Calculated properties

According to DFT (PBEsol), TiPd7 in Fm-3m, No. 225 (+3% (001) biaxial strain) has a V/N of 14.8 Å^3/atom.